compound  space group  case  theory  remark  result
BaSrAgBi  F-43m, cubic  at a pressure of 6 GPa  DFT (r2SCAN)  without LO-TO splitting  highest optical phonon frequency at Γ 117 1/cm
Cd3Hg2SeTe4  R3m, rhombohedral  -  DFT (r2SCAN)  -  volume 34.0 Å³ per atom
Ti6PtSn  Pm-3, cubic  -  rSCAN  -  formation enthalpy -0.51 eV atom⁻¹
CuAg2C3N3S3  Cm, monoclinic  (001) in-plane biaxial strain of +1.2%  DFT (r2SCAN)  -  frequency of the lowest Γ-point optical mode (negative values denote imaginary frequencies) 31.82 1/cm; mean electronic dielectric constant ε∞ 3.685; long-wavelength refractive index n∞ averaged over polarisation directions 1.920
MgAgInTe3  Cm  -  HSE03  -  Debye temperature derived from elastic moduli 168.4 K
TiW6  R-3m, rhombohedral  -  MACE-MPA-0 (machine-learned potential)  without LO-TO splitting  highest optical phonon frequency at Γ 284 1/cm
LaFeF6  Fm-3m  -1.6% biaxial strain in the (110) plane  hybrid DFT (HSE06)  -  theoretical density 3.356 g/cm³; ⟨dNN⟩ 1.970 Å; smallest first-neighbour distance of iron 1.909 Å; longest Fe–neighbour distance in the first coordination sphere 1.936 Å; εzz (z normal to the (110) plane) 1.577 %
TiV2SiC4  P3m1  on the lattice of TiMo2SiC4  DFT (r2SCAN)  -  density of states within about 0.2 eV of the Fermi energy 0.451 states/eV per atom
Mg2Al2Se5  P-3m1, trigonal  -  r²SCAN+D3(BJ)  -  formation enthalpy -1.21 eV atom⁻¹
Cs3Au2Br  Immm, orthorhombic  -  MACE-MPA-0+D3(BJ) (machine-learned potential)  -  formation enthalpy -0.80 eV atom⁻¹
Rb2CdZrO4  I-4, tetragonal  -  MACE-MPA-0 (machine-learned potential)  -  elastic tensor component C44 13.54 GPa; ν_VRH 0.355; polycrystalline longitudinal sound velocity 3.245 km/s; isotropic aggregate VS 1.538 km/s; Debye temperature derived from elastic moduli 186.1 K
calcium nitride hydride (Ca2NH)  R3m, rhombohedral  -  hybrid DFT (HSE06)  -  theoretical density 2.396 g/cm³; ⟨dNN⟩ 2.457 Å; a-axis length 3.522 Å; c 18.42 Å; average nearest-neighbor distance at the 6-coordinate Ca site 2.558 Å
ordered P2Se0.75S0.25  P1, triclinic  -  r²SCAN+D3(BJ)  -  average distance from S to its 2 nearest neighbors 2.155 Å
YScN2  C2/m, monoclinic  -  DFT-PBEsol  -  bulk modulus 185 GPa
lithium gallium selenide (LiGaSe2)  I-42d, tetragonal  -  WC  -  hole effective mass mh* harmonically averaged over directions 0.428 m0
SrCu2Si2  I4/mmm, tetragonal  -  DFT (r2SCAN)  -  density of states within about 0.2 eV of the Fermi energy 0.309 states/eV per atom; orientationally averaged unscreened plasma frequency 5.853 eV; ħω_p,ab 5.484 eV; ħω_p,c 6.529 eV; direction-averaged resistivity scaling figure of merit (ρ0λ) 12.39 10⁻¹⁶ Ω m²; product of resistivity and electron mean free path in the ab plane 13.81 10⁻¹⁶ Ω m²
Mo2ReS5Te  Cm, monoclinic  -  LAK  doubtful: it includes the strain energy of another functional's geometry  formation enthalpy -0.63 eV atom⁻¹
LuPdSi  P6_3/mmc, hexagonal  -  PET-MAD-S 1.6 (machine-learned potential)  -  bulk modulus 102 GPa
B2NP  P3m1, trigonal  -  PET-OMAD-S (machine-learned potential)  -  frequency of the lowest Γ-point optical mode (negative values denote imaginary frequencies) 268.7 1/cm
Zr3AlC  Pm-3m, cubic  -  DFT (LDA)  without LO-TO splitting  highest optical phonon frequency at Γ 621 1/cm
cristobalite-type boron arsenate  I-4, tetragonal  -  DFT-PBEsol  -  frequency of the lowest Γ-point optical mode (negative values denote imaginary frequencies) 203.3 1/cm; directionally averaged lattice thermal conductivity κL at room temperature 34.88 W/mK; κph(300 K) perpendicular to the c axis 36.49 W/mK; κL along the c axis at room temperature 31.65 W/mK; directionally averaged lattice thermal conductivity at room temperature without isotope scattering 34.96 W/mK
CoAl2Cu  P4/mmm, tetragonal  -  r²SCAN+rVV10  -  volume 12.1 Å³ per atom
Mo4SiC2P  P-6m2, hexagonal  -  DFT-PBEsol  -  bulk modulus 242 GPa
CsRbAl2S4  C2, monoclinic  under uniaxial strain of -1% in the [010] direction  DFT (r2SCAN)  without LO-TO splitting  highest optical phonon frequency at Γ 528 1/cm
YSc6AlN8  Cmmm, orthorhombic  -  PET-MAD-S 1.6 (machine-learned potential)  -  bulk modulus 193 GPa
V2Te  I4/mmm, tetragonal  -  DFT (r2SCAN)  doubtful: two programs disagree under PBEsol  ħω_p,c 4.393 eV; ρ0 × λ (∥ c) 11.03 10⁻¹⁶ Ω m²
MnPt5  Cmmm, orthorhombic  +2% equibiaxial strain in (010), other strain components zero  DFT (r2SCAN)  -  ⟨dNN⟩ 2.767 Å; smallest first-neighbour distance of manganese 2.754 Å; longest Mn–neighbour distance in the first coordination sphere 2.820 Å
Sc3Ir2Ga  P4/mmm, tetragonal  -  hybrid DFT (HSE06)  -  bulk modulus 136 GPa
In3Ga2Al2P7  I-4m2  -  DFT-PBEsol  -  calculated energy band gap 1.24 eV
Sc2WB6  P6/mmm, hexagonal  -  rSCAN  doubtful: it includes the strain energy of another functional's geometry  formation enthalpy -0.83 eV atom⁻¹
SrLa  P-3m1, trigonal  -  hybrid DFT (HSE06)  -  bulk modulus 18 GPa
Cs2Rb2Li2BiSb  Pm, monoclinic  -  r²SCAN+D3(BJ)-ATM  doubtful  ε(0) 10.8